Calculated properties

Q: What does r²SCAN+rVV10 give for Fe substituting for Ta (7-fold site) in Ta3B4 (space group Immm) (1 in 15)?
A: The density of states N(E) averaged over approximately EF ± 0.4 eV is 0.247 states/eV per atom, the spin polarisation near the Fermi level is -13.68 %, the total magnetic moment per cell is 3.213 μ_B and the largest atomic spin magnetic moment is 2.809 μ_B.

Q: What does HSE06 hybrid DFT give for a neutral nickel antisite on the iron site (7-fold site) in NiFe8Y3 (space group R-3m) (36 atoms per supercell)?
A: The density of states N(E) averaged over approximately EF ± 0.4 eV is 0.430 states/eV per atom, the spin polarisation near the Fermi level is -32.09 %, the total magnetic moment per cell is 55.68 μ_B and the largest atomic spin magnetic moment is 2.954 μ_B.

Task: estimate the MVS result for a neutral vanadium antisite on the iridium site in GaIrV6 (space group Pm-3) (32 atoms per supercell).
Answer: density of states N(E) averaged over approximately EF ± 0.4 eV 0.881 states/eV per atom

Task: estimate the BEEF-vdW result for an arsenic dopant on a nitrogen site in SnTiSc2N (space group P4/mmm) (1 in every 6 substituted).
Answer: density of states N(E) averaged over approximately EF ± 0.4 eV 0.883 states/eV per atom

Q: What does r2SCAN meta-GGA give for Bi3In3Se8 (space group R-3m)?
A: The density of states N(E) averaged over approximately EF ± 0.4 eV is 0.234 states/eV per atom.

Task: estimate the GAM result for a mercury dopant on a gallium site (5-fold site) in Al4Ga3CuCa2 (space group C222) (1 in every 9 substituted).
Answer: density of states N(E) averaged over approximately EF ± 0.4 eV 0.304 states/eV per atom

Q: What does OFR2 give for Co2Lu3YMg3 (space group Pm)?
A: The density of states N(E) averaged over approximately EF ± 0.4 eV is 0.856 states/eV per atom.

Q: What does r2SCAN meta-GGA give for Pd6NbSb (space group P4/mmm)?
A: The density of states N(E) averaged over approximately EF ± 0.4 eV is 0.571 states/eV per atom.

Task: estimate the HISS result for a neutral tin antisite on the tellurium site (site 4 of 5) in SnZr4Se5Te5 (space group P3m1) (45 atoms per supercell).
Answer: density of states N(E) averaged over approximately EF ± 0.4 eV 0.190 states/eV per atom

Q: What does r2SCAN meta-GGA give for Sn2AlNb5 (space group I4/mcm)?
A: The density of states N(E) averaged over approximately EF ± 0.4 eV is 0.596 states/eV per atom.

Q: What does MN15-L give for PbMoHf2 (space group P4/mmm)?
A: The density of states N(E) averaged over approximately EF ± 0.4 eV is 0.472 states/eV per atom.

Q: What does DFT (PBEsol) give for a tantalum dopant on a niobium site in Ni2FeNb (space group I4/mmm) (1 in every 9 substituted)?
A: The density of states N(E) averaged over approximately EF ± 0.4 eV is 0.804 states/eV per atom, the spin polarisation near the Fermi level is -47.28 %, the total magnetic moment per cell is 15.59 μ_B and the largest atomic spin magnetic moment is 1.701 μ_B.

Task: estimate the N12 result for a neutral copper monovacancy in CuCaO2 (space group Cmcm) (32 atoms per supercell).
Answer: density of states N(E) averaged over approximately EF ± 0.4 eV 0.147 states/eV per atom

Q: What does HSE06 hybrid DFT give for YAu2Si2 (space group I4/mmm)?
A: The density of states N(E) averaged over approximately EF ± 0.4 eV is 0.205 states/eV per atom.

Q: What does GFN1-xTB (tight binding) give for F substituting for O (4-fold site) in Ti3O4 (space group I4/mmm) (1 in 20)?
A: The density of states N(E) averaged over approximately EF ± 0.4 eV is 1.843 states/eV per atom.

Task: estimate the DFT (PBEsol) result for neutral hydrogen in an interstitial position in Ti2Te (space group I4/mmm) (27 atoms per supercell).
Answer: density of states N(E) averaged over approximately EF ± 0.4 eV 0.858 states/eV per atom

Task: estimate the r²SCAN+SOC result for a tungsten dopant on a niobium site in NbTi3N (space group R-3m) (1 in every 7 substituted).
Answer: density of states N(E) averaged over approximately EF ± 0.4 eV 0.592 states/eV per atom

Task: estimate the HSE06 hybrid DFT result for a neutral Al vacancy in Pt5Al (space group P4/mmm) (54-atom cell).
Answer: density of states N(E) averaged over approximately EF ± 0.4 eV 0.762 states/eV per atom

Task: estimate the r2SCAN meta-GGA result for an iron dopant on a ruthenium site in layered perovskite distrontium ruthenate (space group I4/mmm) (1 in every 5 substituted) (remark: doubtful: two programs disagree under PBEsol).
Answer: density of states N(E) averaged over approximately EF ± 0.4 eV 0.173 states/eV per atom, total magnetic moment per cell 4 μ_B and largest atomic spin magnetic moment 3.930 μ_B

Task: estimate the r2SCAN meta-GGA result for N substituting for Se (next to 1 Ga and 3 Ni) in Ni5GaSe8 (space group I-4m2) (1 in 16).
Answer: density of states N(E) averaged over approximately EF ± 0.4 eV 0.574 states/eV per atom

Q: What does HSE06 hybrid DFT give for Ga2Pd3Mg3 (space group Cmcm)?
A: The density of states N(E) averaged over approximately EF ± 0.4 eV is 0.294 states/eV per atom.

Q: What does AM05 give for AlZn4Sr2Ge3 (space group P-4m2)?
A: The density of states N(E) averaged over approximately EF ± 0.4 eV is 0.231 states/eV per atom.

Q: What does DFT (PBEsol) give for Co4Mo4VTi7 (space group Fd-3m) (dopants on mutually distant sites)?
A: The density of states N(E) averaged over approximately EF ± 0.4 eV is 0.839 states/eV per atom.

Q: What does DFT (PBEsol) give for a neutral nitrogen interstitial in VTaN (space group P3m1) (27 atoms per supercell)?
A: The density of states N(E) averaged over approximately EF ± 0.4 eV is 0.555 states/eV per atom.

Task: estimate the SOGGA result for Zn4Pd3Co (space group P4/mmm).
Answer: density of states N(E) averaged over approximately EF ± 0.4 eV 0.443 states/eV per atom

Task: estimate the rev-vdW-DF2 result for a neutral aluminum interstitial in Al2GaY8 (space group P-1) (33 atoms per supercell).
Answer: density of states N(E) averaged over approximately EF ± 0.4 eV 1.031 states/eV per atom

Q: What does DFT (PBEsol) give for a neutral iridium monovacancy in Ir3Cr (space group P63/mmc) (24 atoms per supercell)?
A: The density of states N(E) averaged over approximately EF ± 0.4 eV is 0.843 states/eV per atom, the spin polarisation near the Fermi level is 17.26 %, the total magnetic moment per cell is 2.656 μ_B and the largest atomic spin magnetic moment is 0.739 μ_B.

Q: What does r2SCAN meta-GGA give for a neutral N interstitial in Mg3Pd12Ga (space group P4/mmm) (32-atom cell)?
A: The density of states N(E) averaged over approximately EF ± 0.4 eV is 0.700 states/eV per atom.

Task: estimate the DFT (PBEsol) result for Pb substituting for Ir in A15 V3Ir (space group Pm-3n) (25% Pb).
Answer: density of states N(E) averaged over approximately EF ± 0.4 eV 1.040 states/eV per atom

Q: What does HISS give for an arsenic dopant on a tin site in Sn3Ti5 (space group P63/mcm) (8.33% As doping)?
A: The density of states N(E) averaged over approximately EF ± 0.4 eV is 0.458 states/eV per atom.

Q: What does HSE06 hybrid DFT give for Se substituting for P in PdP3 (space group Im-3) (1 in 24)?
A: The density of states N(E) averaged over approximately EF ± 0.4 eV is 0.327 states/eV per atom.

Task: estimate the r²SCAN+SOC result for Au7K4Ge2 (space group R-3m).
Answer: density of states N(E) averaged over approximately EF ± 0.4 eV 0.234 states/eV per atom